Calculated properties

compound, space group, theory, θ_D from elastic constants [K]
ordered Ga₀.₈Al₀.₂As₀.₂Sb₀.₈, "Imm2, No. 44", PET-OMat-S (machine-learned potential), 263.2
Sr₂Ca₂Sb₂S, "I4/mmm, No. 139", PBEsol, 269.1
ZnIn₂Se₄, "P-42m, No. 111", r2SCAN, 221.6
Rh₅RuAl₆, "Cmmm, No. 65", PBEsol, 546.5